DFT results

crystal & symmetry & system & theory & remark & result \\
\hline
alpha-quartz SiO₂ & P3₂21, No. 154 & arsenic–fluorine defect pair (As_{Si}–F_{O}), charge +1, spin 1/2, about C1 symmetry, nucleus: O with 2 Si at 1.64 Å, 2.59 Å from the atom with the most spin & PBEsol on HSE06 geometries & this charge is never the stable one & isotropic ¹⁷O hyperfine coupling a -70.7 MHz; axial ¹⁷O hyperfine coupling b (A∥ = a + 2b) -18.3 MHz; net spin on the atom (in its Voronoi cell) 0.122 electrons \\
monoclinic HfO2 & P21/c & Ru on Hf's site, charge +1, spin 3/2, about C1 symmetry, nucleus: O with 1 Ru at 1.92 Å and 2 Hf at 2.21 to 2.23 Å, 1.92 Å from the atom with the most spin & HSE06 & - & isotropic ¹⁷O hyperfine coupling a -5.23 MHz; axial ¹⁷O hyperfine coupling b (A∥ = a + 2b) -6.74 MHz; quadrupole coupling eQVzz/h of ¹⁷O -5.25 MHz; field-gradient asymmetry η 0.15; net spin on the atom (in its Voronoi cell) 0.200 electrons; net s spin on the atom (in its PAW sphere) 0.003 electrons \\